Simulation summary

## CuVO4 (space group Imma), spin-restricted
r2SCAN+U results
formation energy from the elements: -1.57 eV atom⁻¹

## Ba2BiCoO5 (space group Pma2)
r2SCAN+U results
formation energy from the elements: -2.07 eV atom⁻¹

## IrMo3Te5 (space group P-1)
r2SCAN+rVV10 results
formation energy from the elements: -0.25 eV atom⁻¹

## LiGeSe (space group P-3m1)
DFT (PBEsol) results
formation energy from the elements: -0.64 eV atom⁻¹

## AgTaSb2S6 (space group P-1)
r2SCAN+rVV10 results
formation energy from the elements: -0.53 eV atom⁻¹

## Mn2GeTaSe6 (space group P21/m)
r2SCAN+rVV10 results
formation energy from the elements: -0.69 eV atom⁻¹

## Ru2AgP3 (space group Pm)
r2SCAN+rVV10 results
formation energy from the elements: -0.49 eV atom⁻¹

## BiRuO3(OH)2 (space group Cc)
r2SCAN meta-GGA results
formation energy from the elements: -1.08 eV atom⁻¹

## NiMnTi2N4 (space group P4/mmm)
r2SCAN meta-GGA results
formation energy from the elements: -1.06 eV atom⁻¹

## Cu3PdO4 (space group Pmmm)
r2SCAN+U results
formation energy from the elements: -0.77 eV atom⁻¹

## Zr2Mn3Si (space group P63/mmc)
r2SCAN meta-GGA results
formation energy from the elements: -0.40 eV atom⁻¹

## MgAlPO (space group Cmc21)
r2SCAN+rVV10 results
formation energy from the elements: -1.76 eV atom⁻¹

## Ga2AlB3 (space group P-1)
r2SCAN meta-GGA results
formation energy from the elements: 0.06 eV atom⁻¹

## ScGaTe2Se (space group P63/mmc)
r2SCAN+rVV10 results
formation energy from the elements: -0.83 eV atom⁻¹

## SrTiC (space group P4/nmm)
r2SCAN meta-GGA results
formation energy from the elements: -0.38 eV atom⁻¹

## ZnCoFe2V2O10 (space group Pmn21)
r2SCAN+U results
formation energy from the elements: -1.93 eV atom⁻¹

## Ni2InAlO5 (space group P-6m2)
r2SCAN+U results
formation energy from the elements: -1.81 eV atom⁻¹

## ZnAlCrO4 (space group Imma)
r2SCAN+U results
formation energy from the elements: -2.62 eV atom⁻¹

## Li6O2(O2) (space group C2/m)
r2SCAN meta-GGA results
formation energy from the elements: -1.78 eV atom⁻¹

## Sr3Sc2Si3O12 (space group Ia-3d)
r2SCAN meta-GGA results
formation energy from the elements: -3.41 eV atom⁻¹

## GaSb (gallium antimonide) (space group R-3m)
r2SCAN+rVV10 results
formation energy from the elements: 0.15 eV atom⁻¹
observed: GaSb (F-43m): formation enthalpy = -41.86 kJ/mol (298 K)

## YPO4 (space group P-4m2)
r2SCAN meta-GGA results
formation energy from the elements: -3.11 eV atom⁻¹

## GaTiAsO6 (space group P321)
r2SCAN+rVV10 results
formation energy from the elements: -2.26 eV atom⁻¹

## Y2CoVN4 (space group Pmmm)
r2SCAN meta-GGA results
formation energy from the elements: -1.16 eV atom⁻¹

## ScPtGe2As5 (space group P-1)
r2SCAN+rVV10 results
formation energy from the elements: -0.53 eV atom⁻¹

## ZrTiWS7 (space group P-1)
r2SCAN+rVV10 results
formation energy from the elements: -1.22 eV atom⁻¹

## CuZr2O5 (space group P21)
r2SCAN meta-GGA results
formation energy from the elements: -2.96 eV atom⁻¹

## ZnWO3 (space group C2/m)
r2SCAN+U results
formation energy from the elements: -1.81 eV atom⁻¹

## YIrB (space group I41md)
r2SCAN meta-GGA results
formation energy from the elements: -0.74 eV atom⁻¹

## RuB (space group P63/mmc)
r2SCAN meta-GGA results
formation energy from the elements: -0.29 eV atom⁻¹

## Zn2ZrTiTe6 (space group P-3m1)
r2SCAN+rVV10 results
formation energy from the elements: -0.65 eV atom⁻¹

## Bi2FeO5 (space group P21)
r2SCAN+U+rVV10 results
formation energy from the elements: -1.38 eV atom⁻¹